Calculated properties

HSE06 hybrid DFT gives an O vacancy near the polar 4H-SiC/SiO₂ interfaces (model 3) (0.8 Å into the amorphous SiO₂ from interface 1, the Si face (0001) of 4H-SiC against SiO₂) (remark: one site in one model; a metastable level; this method missed its lab check) an E_t − E_v (+2/+1), 4H-SiC of 0.64 eV.